bare (0001)-oriented ruthenium surface, C atom (in CO; bonded to O, and to Ru of the surface) of reacted CoCp(CO)2 (split into C6H5CoO (on Ru) and CO (on Ru)), areal coverage of 0.99 per square nanometer; r2SCAN ΔSCF on r2SCAN+rVV10 geometries (remark: not checked against measurements; other products may be lower); ΔEB(C 1s) relative to C bound to O and Co in CoCp(CO)2 gas after adding Φ of the adsorbate-free surface -2.15 eV; initial-state part of the C 1s shift (relative to C bonded to O and Co in gaseous CoCp(CO)2, after adding the adsorbate-free surface's work function) 0.69 eV; final-state (screening) part of the C 1s shift (relative to C bonded to O and Co in gaseous CoCp(CO)2, after adding the adsorbate-free surface's work function) -2.84 eV
(101)-oriented α-cristobalite SiO2 with a single-silanol surface concentration of 4.9 × 10¹⁴ cm⁻², C atom (in C8H21HfO4; bonded to 2 H, O and C; C-O 1.42 Å, C-C 1.51 Å; one of 3 alike) of reacted Hf(OEt)4 (turned into C8H21HfO4 (with H from the slab, on O)), areal coverage of 0.61 per square nanometer; HSE06 ΔSCF on r2SCAN+rVV10 geometries (remark: not checked against measurements; other products may be lower); core-level C 1s binding-energy shift (relative to C bonded to 2 H, O and C in gaseous Hf(OEt)4) -0.47 eV